SrSbS4 (P-1, #2) was studied in DFT (LDA), where its hole eff. mass (directional harmonic avg.) equals 0.947 m_0.
FeNb2S6 (Cm, #8) (+1.6% strain along the [010] axis, no transverse cell relaxation) was studied in r2SCAN+D3(BJ), where its strain energy per atom equals 2.501 meV/atom and its uniaxial stress (+ tensile, − compressive) equals 2.714 GPa.
Within DFT-PBEsol, WMoRu5Ir (C2, #5) is found to have a ΔEf of -0.15 eV per atom.
Cr3WTi2C6 (C2/m, #12) was studied in DFT-PBEsol, where its net spin moment equals 0.18 μB/atom.
Within PBEsol+DMFT, B2 RuAl (Pm-3m, #221) is found to have a max. long-lived d moment (PM state) of 0.134 μ_B, a max. d-shell μ_inst of 1.407 μ_B and a quasiparticle mass enhancement of 1.201.
Cd3Hg4SSe6 (Cm, #8) was studied in hybrid DFT (HSE06), where its calculated band-gap energy equals 0.52 eV.
Hf3PbO (Cmcm, #63) was studied in DFT (r2SCAN), where its volume equals 18.1 Å3/atom.
Within MACE-MPA-0 (machine-learned potential), Ti4MoCu3 (P4/mmm) (-2.4% uniaxial strain along [100]) is found to have a strain energy per atom of 2.310 meV/atom and a uniaxial stress (+ tensile, − compressive) of -1.967 GPa.
Within hybrid DFT (HSE06), VRu3 (Pm-3m, #221) (remark: doubtful: it includes the strain energy of another functional's geometry) is found to have a ΔEf of -0.10 eV per atom.
ordered Sn2.5Ge1.5C (R3m, #160) was studied in WC, where its N(E) within ~0.2 eV of EF equals 0.167 states/eV per atom.
Within DFT-PBEsol, CoPd2Zn (P4mm, #99) (-0.75% isotropic strain within the (001) plane) is found to have a calculated band-gap energy of 0.00 eV.
Ti3VRu2Si4 (Amm2) (+3% uniaxial strain along [010], other dimensions held) was studied in PBEsol+DMFT, where its max. long-lived d moment (PM state) equals 0.900 μ_B, its max. d-shell μ_inst equals 2.076 μ_B and its quasiparticle mass enhancement equals 1.556.
Within PET-OMat-S (machine-learned potential), CrRu2MgZn (Pmmn, #59) is found to have a compression modulus of 119 GPa.
Within HSE12s, K2AuGaF6 (C2/m, #12) is found to have a calculated Eg (direct) of 5.111 eV.
La2Mo2C3 (C2/m, #12) was studied in SCAN, where its N(E) within ~0.2 eV of EF equals 0.376 states/eV per atom.
Pt8Li (I4/mmm, #139) was studied in DFT-PBEsol, where its compression modulus equals 254 GPa.
Sc4TiCd5 (P4/mmm, #123) (-0.5% isotropic strain within the (110) plane) was studied in hybrid DFT (HSE06), where its calculated band-gap energy equals 0.00 eV.
Fe2Mn (C2/m, #12) was studied in PET-OMat-S (machine-learned potential), where its GH equals 66.73 GPa, its isotropic Young's modulus in the Voigt–Reuss–Hill (VRH) scheme equals 173.6 GPa, its Poisson's ratio from the Hill-averaged bulk and shear moduli equals 0.300, its longitudinal acoustic velocity (polycrystalline average) equals 5.325 km s⁻¹, its transverse acoustic velocity vT in polycrystalline form equals 2.845 km s⁻¹ and its Debye temperature ΘD from the average sound velocity equals 423.0 K.
W3Al (P4/mmm, #123) was studied in DFT (LDA) (remark: doubtful: it includes the strain energy of another functional's geometry), where its ΔEf equals 0.16 eV per atom.
Ti2S3 (R-3, #148) was studied in hybrid DFT (HSE06), where its N(E) within ~0.2 eV of EF equals 0.336 states/eV per atom.
Within PET-OMat-S (machine-learned potential), SrCa3Zn2N2As2 (Pm, #6) is found to have a volume of 20.9 Å3/atom.
KCd2Hg2Sb3 (R-3m) (on the lattice of KCd2Hg2As3) was studied in SCAN+rVV10, where its N(E) within ~0.2 eV of EF equals 0.146 states/eV per atom.
CaLa2MnO6 (R-3) was studied in DFT (r2SCAN), where its compression modulus equals 140 GPa.
CsGeBiI6 (P312, #149) was studied in DFT (r2SCAN), where its compression modulus equals 9 GPa.